compound; space group; case; method; remark; net moment [μB/atom]
Mg3FeO4; Pm-3m; -; DFT-LDA; not the ground state; 0.00
Au3Cr; Pm-3m, cubic; on the lattice of CrIr3; PBEsol+SOC; -; 1.11